* TaN in P-6m2, dissolved Pd, rich limits set by the pure elements or spontaneous vacancies, ignoring other compounds: PBEsol on r²SCAN geometries (remark: the same calculation in r2SCAN missed its lab check; this route is in doubt) activation energy for N-vacancy-mediated diffusion at equilibrium under Ta-rich conditions, referenced to the most stable site 8.61 eV, equilibrium E_a for N-vacancy-assisted diffusion from the ground-state site, N-rich 16.61 eV